Calculated properties

When W$_{2}$VCN$_{2}$ in P$\bar{6}$m2 is calculated with HSE06 (remark: doubtful: it includes the strain energy of another functional's geometry), the formation energy from the elements is -0.60 eV per atom. When a substitutional Se impurity at the Ga site (site 1 of 2) in hexagonal Ga$_{2}$S$_{3}$ (site fraction 1/12) is calculated with r2SCAN, the substitution energy E$_{sub}$ is 3.65 eV.